Computed values

Cd2SnO4 (Pbam), (010) surface, 5.0 Å film by HSE06@PBE => theoretical band gap 2.23 eV
GaTe, sheet by BLYP => ionization potential 4.88 eV
TaNbCo4 (F-43m), Mn substituting for Co, 1 in 16 by TPSS (remark: doubtful) => total spin moment ms of the cell 6.626 Bohr magnetons
SnGe4SiN8 (C2/m) by DFT-PBEsol => cell parameter a 10.13 Å, cell parameter along the b axis 5.840 Å, unit-cell parameter c 5.895 Å
(11-20) GaInAsSb surface (R3m), 6.6 Å thick layer by DFT-PBEsol => CBM depth below vacuum 4.57 eV
SnSb2Te4 (R-3m), sheet, 1 ML by HSEsol => ionization potential 5.12 eV
(010) W2MoGe2Si4 surface (C2/m), 4.6 Å thick layer by DFT-PBEsol => theoretical band gap 0.00 eV
MnFePtCo (P4mm), (110) surface, 4.0 Å film by DFT-PBEsol => surface energy γ 2.24 J m-2